First-principles data

Calculations on Rb2AgBiI6 [P-3m1, trigonal] with r²SCAN+rVV10 yield a net magnetic moment of 0.00 μB per atom.

With r2SCAN meta-GGA, we obtain for Rh4BeAl3 [I4/mmm, tetragonal] a net magnetic moment of 0.00 μB per atom.

With r2SCAN meta-GGA, we obtain for K2CrMnAs2 [Pccm, orthorhombic] a net magnetic moment of 0.00 μB per atom.

Calculations on Rb2Li3Mn3O8 [P222, orthorhombic] with r²SCAN+U yield a net magnetic moment of 0.00 μB per atom.

With r²SCAN+U, we obtain for CoF3 [P-1, triclinic] a net magnetic moment of 0.00 μB per atom.

With r²SCANh, we obtain for CaLu2O4 [P2/m, monoclinic] a net magnetic moment of 0.00 μB per atom.

With r²SCAN+U, we obtain for HgNi2O4 [I4_1/a, tetragonal] a net magnetic moment of 0.29 μB per atom.

Calculations on La2IrSi [I41md] with r2SCAN meta-GGA yield a net magnetic moment of 0.00 μB per atom.

With r2SCAN meta-GGA, we obtain for PaTiAs [P4/nmm, tetragonal] (remark: the magnetic order is undecided) a net magnetic moment of 0.40 μB per atom.

Calculations on Sr2NiPoO6 [I4/m, tetragonal] with r²SCAN+U yield a net magnetic moment of 0.00 μB per atom.

With r2SCAN meta-GGA, we obtain for Ca2Rh2In [P4/mbm, tetragonal] a net magnetic moment of 0.00 μB per atom.

With DFT (PBE), we obtain for Co3Be2P [P-3m1, trigonal] a net magnetic moment of 0.00 μB per atom.